- orthorhombic La₂PdCoSi₄ (space group #38): GGA-PBEsol formation energy -0.77 eV atom⁻¹
- monoclinic Sc₂AlY₃N₆ (space group #10): PET-OMat-S (machine-learned potential) lowest zone-center optical phonon frequency (negative if imaginary) -47.90 cm-1
- trigonal ordered Cd₀.₅Zn₀.₅Se (space group #156): GGA-PBEsol (remark: without LO-TO splitting) top zone-centre optical mode 210 cm-1
- orthorhombic BeS₂ (space group #66): GGA-PBEsol V/N 20.6 Å³/atom